Calculated properties

zinc-blende SiC, Cu dopant on a Si site (Cu_Si), neutral defect with 3 unpaired electrons, concentration 1 × 10²⁰ cm⁻³ | r2SCAN + T-matrix and Boltzmann transport (remark: this method missed its lab check; leaves out scattering by the defect's spin or reorientation; may not be converged in the phonon mesh) | κL (300 K, defect mass perturbation only) 294 W m⁻¹ K⁻¹ | LTC at 300 K with the defect modelled solely by changes in interatomic force constants 312 W m⁻¹ K⁻¹